DFT results

WC run on N2ScY (P4/mmm, no. 123), +1.6% uniaxial strain along [110] finished: lowest optical phonon at the zone centre (negative if imaginary) = -185.8 cm⁻¹
DFT-PBEsol run on ordered In0.25Ga0.25Al0.5Sb (Pmm2, no. 25) finished: lowest optical phonon at the zone centre (negative if imaginary) = 40.96 cm⁻¹
DFT-r2SCAN run on AgGa2Li (Fm-3m, no. 225) finished: lowest optical phonon at the zone centre (negative if imaginary) = 119.1 cm⁻¹
PET-MAD-S 1.6 (machine-learned potential) run on PbS6ZnZr2 (Pmm2, no. 25) finished: lowest optical phonon at the zone centre (negative if imaginary) = 13.04 cm⁻¹
PET-OMat-S (machine-learned potential) run on WMoCo6 (P-6m2) finished: lowest optical phonon at the zone centre (negative if imaginary) = 119.3 cm⁻¹
MACE-MPA-0 (machine-learned potential) run on O6PbSrTi2 (I4mm, no. 107) finished: lowest optical phonon at the zone centre (negative if imaginary) = 39.66 cm⁻¹
DFT-PBE run on PdTe2 (P-3m1) finished: lowest optical phonon at the zone centre (negative if imaginary) = 77.50 cm⁻¹
DFT-PBEsol run on MnCoPdNi (Pmmm) finished: lowest optical phonon at the zone centre (negative if imaginary) = 156.3 cm⁻¹
GFN1-xTB (tight binding) run on AsGa6P5 (Cm, no. 8) finished: lowest optical phonon at the zone centre (negative if imaginary) = 62.99 cm⁻¹
PET-MAD-S 1.6 (machine-learned potential) run on Pd8PI (P-4) finished: lowest optical phonon at the zone centre (negative if imaginary) = 47.23 cm⁻¹
MACE-MPA-0 (machine-learned potential) run on BaO6SSn (F-43m, no. 216) finished: lowest optical phonon at the zone centre (negative if imaginary) = 114.4 cm⁻¹
DFT-PBEsol run on ordered Sc0.5In0.5N (P3m1, no. 156) finished: lowest optical phonon at the zone centre (negative if imaginary) = 121.3 cm⁻¹, mean electronic relative permittivity = 6.928